Calculated properties

Calculations on the (201) surface of B20 CoSi in P213 (no spin) with r2SCAN yield a surface energy γ of 2.27 J/m².
With r2SCAN, harmonic, we obtain for CaNiIn₂ in Cmcm, #63 (element: In) a lowest Γ-point optical phonon frequency (r2SCAN, negative if imaginary) of 77 cm⁻¹, a highest optical phonon frequency at the Gamma point calculated with r2SCAN without LO/TO splitting of 191 cm⁻¹, a lowest phonon frequency at cell-doubling wave vectors from r2SCAN (negative values denote imaginary modes) of 48 cm⁻¹, a largest-magnitude imaginary frequency in the r2SCAN phonon spectrum (shown as negative, 0 if none) of 0 cm⁻¹, a r²SCAN maximum phonon frequency ω_max of 198 cm⁻¹ and a mean phonon wavenumber at the r²SCAN level of 130 cm⁻¹.
With r2SCAN, we obtain for Cd2BeTe3 in Cmc21 a magnetic moment per atom of 0.00 μB per atom.
Calculations on Ba₂Al in C2/m, #12 with r2SCAN yield a formation enthalpy of -0.15 eV per atom.
With r2SCAN+U, we obtain for YMnFeO5 in Pbam a compression modulus of 183 GPa.
Calculations on NaGdCu₂F₈ in I422, #97 with r2SCAN+U yield a compression modulus of 71 GPa.
Calculations on ordered InSb₀.₅P₀.₅ in R3m, #160 with Boltzmann equation in r2SCAN yield a proportion of κL due to wave-like phonon tunnelling at room temperature (Boltzmann equation, r2SCAN) of 0.33 % and a r2SCAN Boltzmann-equation mean phonon linewidth relative to frequency at room temperature of 0.85 %.
Calculations on PdB2O4 in I-42d with r2SCAN0 yield a magnetic moment per atom of 0.00 μB per atom.